First-principles data

Ir2PdGa3 (P4/mmm), (110) surface, 10.3 Å film by GGA-PBEsol → N(E) within ~0.2 eV of E_F 0.454 states/eV per atom
YZn₃, (001) slab, about 10 Å thick, with Hg for the outermost Zn by TM → N(E) within ~0.2 eV of E_F 0.547 states/eV per atom
CaFeNP(100) surface (P4/nmm), 7.3 Å film by vdW-DF-cx → N(E) within ~0.2 eV of E_F 0.594 states/eV per atom, near-E_F spin polarization -36.73 %, maximum spin magnetic moment on a single atom 1.190 μ_B
Au2Cu3Al2 (C2/m), (001) surface, 6.3 Å film by r²SCAN → N(E) within ~0.2 eV of E_F 0.421 states/eV per atom
Bi₂Pd(110) surface (Fm-3m), 9.5 Å film by r²SCAN (remark: doubtful) → N(E) within ~0.2 eV of E_F 0.522 states/eV per atom
ZrMo4 (I4/m), (100) surface, 10.7 Å film by HSEsol → N(E) within ~0.2 eV of E_F 0.655 states/eV per atom
SrMgCu2Ga2 (P-3m1), (11-20) surface, 6.4 Å film by GGA-PBEsol → N(E) within ~0.2 eV of E_F 0.547 states/eV per atom
Ge₂LaMgPd₂, (10-10) slab, about 8 Å thick (on the ordered crystal's own axes), with Ni for the outermost Pd by GGA-PBEsol → N(E) within ~0.2 eV of E_F 0.549 states/eV per atom